compound & space group & method & volume [Å³/atom] \\
\hline
rhombohedral TiSn2S3Se3 & No. 146 & MACE-MPA-0+D3(BJ) (machine-learned potential) & 22.3 \\